{"formula": "Co1 Ni2 Pt1 Sc4", "sg": "#166", "xc": "r2SCAN+SOC", "magnetic anisotropy constant [MJ/m³]": 0.19, "magnetic anisotropy energy [meV per magnetic atom]": 0.15}
{"formula": "Ba2 Co1 Cu1 N1", "sg": "#123", "xc": "r2SCAN+SOC", "magnetic anisotropy constant [MJ/m³]": -0.47, "magnetic anisotropy energy [meV per magnetic atom]": -0.34}
{"formula": "Fe7 Ta2", "sg": "#69", "xc": "r2SCAN+SOC", "magnetic anisotropy constant [MJ/m³]": 0.72, "magnetic anisotropy energy [meV per magnetic atom]": 0.075, "magnetic anisotropy field [T]": 1.2, "magnetic hardness parameter": 0.63, "bound on the energy product [kJ/m³]": 458}
{"formula": "Ni1 Rh1 S4", "sg": "#14", "xc": "r2SCAN+SOC", "magnetic anisotropy constant [MJ/m³]": 0.18, "magnetic anisotropy energy [meV per magnetic atom]": 0.10}